Calculated properties

Within RPBE, N diffusion along the Σ11 [1-10] symmetric tilt boundary with a (113) boundary plane in fcc Au (remark: the same calculation in r2SCAN missed its lab check) is found to have an activation energy for diffusion along [1-10] (including any defect formation energy) of 0.54 eV, an activation energy for diffusion along [33-2] (including any defect formation energy) of 0.65 eV, a minimum activation energy over directions, referenced to bulk diffusion of -0.11 eV and a Q_gb,min − Q_bulk + E_seg of -0.37 eV.
Within RPBE, lattice diffusion of Ge in Ru (remark: the same calculation in r2SCAN missed its lab check) is found to have a sum of migration energy and any defect formation energy of 4.16 eV.
grain boundary diffusion of Zn along the Σ5 (210)[001] symmetric tilt grain boundary in fcc Rh was studied in RPBE (remark: the same calculation in r2SCAN missed its lab check), where its activation energy for diffusion along [001] (including any defect formation energy) equals 1.63 eV, its activation energy for diffusion along [1-20] (including any defect formation energy) equals 2.03 eV, its minimum activation energy over directions, referenced to bulk diffusion equals -1.61 eV and its Q_gb,min − Q_bulk + E_seg equals -1.85 eV.
bulk diffusion of phosphorus in bcc molybdenum was studied in PBEsol (remark: the same calculation in r2SCAN missed its lab check), where its sum of migration energy and any defect formation energy equals 3.90 eV.
Within RPBE, grain boundary diffusion of Ru along the Σ5 (210)[001] symmetric tilt grain boundary in fcc Cu (remark: the same calculation in r2SCAN missed its lab check) is found to have an activation energy for diffusion along [001] (including any defect formation energy) of 0.86 eV, an activation energy for diffusion along [1-20] (including any defect formation energy) of 0.96 eV, a minimum activation energy over directions, referenced to bulk diffusion of -1.34 eV and a Q_gb,min − Q_bulk + E_seg of -1.31 eV.
diffusion of Zn along the Cu(111)–Ti(0001) coincidence boundary (4:3 interface supercell, azimuthal rotation 30°, misfit strain of -0.6% and -0.6% taken up by Ti) was studied in RPBE (remark: the same calculation in r2SCAN missed its lab check; an idealized interface), where its activation energy for diffusion along [-101] (including any defect formation energy) equals 1.28 eV and its activation energy for diffusion along [1-21] (including any defect formation energy) equals 1.28 eV.
Re diffusion along the coincidence interface of Rh(111) with Al-terminated α-Al2O3(0001) (matched at 3:1 surface cells, rotated by 30°, Al2O3 strained by -2.2% and -2.2%) was studied in RPBE (remark: the same calculation in r2SCAN missed its lab check; an idealized interface; the cell's two interfaces act on each other across the thin layer), where its activation energy for diffusion along [-101] (including any defect formation energy) equals 3.49 eV and its activation energy for diffusion along [1-21] (including any defect formation energy) equals 3.49 eV.
W diffusion along the coincidence interface of Mo(110) with β-Si3N4(0001) (matched at 15:2 surface cells, rotated by 19.5°, Si3N4 strained by 3.6% and 1.5%) was studied in r2SCAN (remark: this method missed its lab check; an idealized interface), where its activation energy for diffusion along [-111] (including any defect formation energy) equals 4.08 eV, its activation energy for diffusion along [1-12] (including any defect formation energy) equals 4.08 eV, its minimum activation energy over directions, referenced to bulk diffusion equals -0.63 eV and its Q_gb,min − Q_bulk + E_seg equals -0.65 eV.
Within r2SCAN, Au diffusion along the Σ11 [1-10] symmetric tilt boundary with a (113) boundary plane in fcc Ir (remark: this method missed its lab check) is found to have an activation energy for diffusion along [1-10] (including any defect formation energy) of 2.71 eV, an activation energy for diffusion along [33-2] (including any defect formation energy) of 3.69 eV, a minimum activation energy over directions, referenced to bulk diffusion of -1.25 eV and a Q_gb,min − Q_bulk + E_seg of -1.68 eV.
Within PBEsol, diffusive transport of thorium along the Ir(111)/TiN(111) coincidence interface (TiN terminated by Ti) (domain-matched at 16:13 surface unit cells, 13.9° twist, TiN carrying strains of 0.8% and 0.8%) (remark: the same calculation in r2SCAN missed its lab check; an idealized interface) is found to have an activation energy for diffusion along [-101] (including any defect formation energy) of 3.15 eV, an activation energy for diffusion along [1-21] (including any defect formation energy) of 3.15 eV, a minimum activation energy over directions, referenced to bulk diffusion of -0.23 eV and a Q_gb,min − Q_bulk + E_seg of -0.95 eV.
Within r2SCAN, Th diffusion along the coincidence interface of Ir(111) with N-terminated wurtzite AlN(000-1) (matched at 4:3 surface cells, rotated by 30°, AlN strained by 1% and 1%) (remark: this method missed its lab check; an idealized interface; may depend on the cell's width) is found to have an activation energy for diffusion along [-101] (including any defect formation energy) of 3.13 eV, an activation energy for diffusion along [1-21] (including any defect formation energy) of 3.13 eV, a minimum activation energy over directions, referenced to bulk diffusion of 0.13 eV and a Q_gb,min − Q_bulk + E_seg of -4.53 eV.
Within PBEsol, C diffusion along the coincidence interface of Ru(0001) with Ti-terminated TiN(111) (domain-matched at 16:13 surface unit cells, 13.9° twist, TiN carrying strains of 0.3% and 0.3%) (remark: the same calculation in r2SCAN missed its lab check; an idealized interface) is found to have an activation energy for diffusion along [2-1-10] (including any defect formation energy) of 2.58 eV, an activation energy for diffusion along [01-10] (including any defect formation energy) of 2.58 eV, a minimum activation energy over directions, referenced to bulk diffusion of 1.00 eV and a Q_gb,min − Q_bulk + E_seg of -0.97 eV.